Calculated properties

DFT-r2SCAN gives Rh3In4 (space group R-3m) a volume-normalised absorption cross-section of a small spherical particle in water over 400–700 nm of 24 μm²/μm³ and a volume-normalised absorption cross-section of a small spherical particle in water over 700–1350 nm of 6.1 μm²/μm³.
DFT-r2SCAN gives NiZr2N2 (space group I4/mmm) a volume-normalised absorption cross-section of a small spherical particle in water over 400–700 nm of 17 μm²/μm³ and a volume-normalised absorption cross-section of a small spherical particle in water over 700–1350 nm of 12 μm²/μm³.
DFT-r2SCAN gives PtMg8 (space group I4/mmm) a volume-normalised absorption cross-section of a small spherical particle in water over 400–700 nm of 9.2 μm²/μm³ and a volume-normalised absorption cross-section of a small spherical particle in water over 700–1350 nm of 2.7 μm²/μm³.
DFT-r2SCAN predicts that SrIrSn3 (space group I4mm) has a volume-normalised absorption cross-section of a small spherical particle in water over 400–700 nm of 18 μm²/μm³ and a volume-normalised absorption cross-section of a small spherical particle in water over 700–1350 nm of 4.8 μm²/μm³.
DFT-r2SCAN gives SrGe5 (space group Imma) a volume-normalised absorption cross-section of a small spherical particle in water over 400–700 nm of 9.1 μm²/μm³ and a volume-normalised absorption cross-section of a small spherical particle in water over 700–1350 nm of 3.1 μm²/μm³.
DFT-r2SCAN predicts that LaMg5Pd2 (space group Immm) has a volume-normalised absorption cross-section of a small spherical particle in water over 400–700 nm of 28 μm²/μm³ and a volume-normalised absorption cross-section of a small spherical particle in water over 700–1350 nm of 3.4 μm²/μm³.
DFT-r2SCAN predicts that AuIr4Ta5 (space group P4/mmm) has a volume-normalised absorption cross-section of a small spherical particle in water over 400–700 nm of 11 μm²/μm³ and a volume-normalised absorption cross-section of a small spherical particle in water over 700–1350 nm of 7.4 μm²/μm³.
DFT-r2SCAN predicts that Al3AgLa4 (space group P4/mmm) has a volume-normalised absorption cross-section of a small spherical particle in water over 400–700 nm of 16 μm²/μm³ and a volume-normalised absorption cross-section of a small spherical particle in water over 700–1350 nm of 3.7 μm²/μm³.